1. ZrIr₂In (100) surface in I4/mmm, 4.3 Å film: DFT-LDA (remark: doubtful) average DOS within approximately ±0.2 eV of the Fermi level 0.716 states/eV per atom
2. NbCo (001) surface in Pnma, 5.0 Å film: GAM calculated band gap 0.00 eV
3. YScRhPt (110) surface in P4mm, 7.0 Å film: GGA-PBEsol vacuum work function 3.71 eV
4. AgFeF₄ in Cmcm: GGA-PBEsol (remark: not the ground state) highest spin moment of any atom 3.994 μB